With HSE06, we obtain for ScTiN2 (#141) a maximum local moment m_max of 0.06 μ_B and a magnetisation μ0M of 0.03 T. Calculations on Li6AlCrO4F4 (#13) with r²SCAN+U yield a maximum local moment m_max of 2.40 μ_B, a magnetisation μ0M of 0.00 T and an energy of the lowest non-ferromagnetic order relative to the ferromagnetic state of -45 meV per magnetic atom. With r2SCAN, we obtain for YZrGe (#139) a maximum local moment m_max of 0.19 μ_B, a magnetisation μ0M of 0.12 T, a magnitude of the spin polarisation of the Fermi-level density of states of 4 % and an energy of the lowest non-ferromagnetic order relative to the ferromagnetic state of 11.8 meV per magnetic atom. With r2SCAN, we obtain for NpHS (#187) a maximum local moment m_max of 3.20 μ_B, a magnetisation μ0M of 0.00 T and an energy of the lowest non-ferromagnetic order relative to the ferromagnetic state of -214 meV per magnetic atom. Calculations on TiSn (P6/mmm) with r2SCAN yield a maximum local moment m_max of 0.78 μ_B, a magnetisation μ0M of 0.00 T, a magnitude of the spin polarisation of the Fermi-level density of states of 0.0 % and an energy of the lowest non-ferromagnetic order relative to the ferromagnetic state of -11.3 meV per magnetic atom. With r2SCAN, we obtain for TiAu4 (#87) a maximum local moment m_max of 0.60 μ_B, a magnetisation μ0M of 0.00 T, a magnitude of the spin polarisation of the Fermi-level density of states of 0.0 % and an energy of the lowest non-ferromagnetic order relative to the ferromagnetic state of -17 meV per magnetic atom. With r2SCAN, we obtain for Na4Hf3F15 (#148) (remark: the magnetic order is undecided) a maximum local moment m_max of 0.12 μ_B, a magnetisation μ0M of 0.04 T and a magnitude of the spin polarisation of the Fermi-level density of states of 100 %. With r2SCAN, we obtain for Mn2PdAu (#139) a maximum local moment m_max of 4.15 μ_B, a magnetisation μ0M of 0.00 T, a magnitude of the spin polarisation of the Fermi-level density of states of 0.0 % and an energy of the lowest non-ferromagnetic order relative to the ferromagnetic state of -105.6 meV per magnetic atom.